| Crystal | Symmetry | Method | Result |
|---|---|---|---|
| CaHgO2 | P63/mmc | vdW-DF2 | second-order elastic constant C13 45.37 GPa; second-order elastic constant C33 223.6 GPa; second-order elastic constant C44 5.14 GPa; Poisson's ratio (Voigt–Reuss–Hill average) 0.374 |
| KLi2PS4 | I-42m | DFT (PBEsol) | second-order elastic constant C13 19.34 GPa; second-order elastic constant C33 37.48 GPa; second-order elastic constant C44 16.74 GPa; Poisson's ratio (Voigt–Reuss–Hill average) 0.267; polycrystalline longitudinal sound velocity 5.049 km s⁻¹; transverse sound velocity vt of the polycrystalline aggregate 2.847 km s⁻¹ |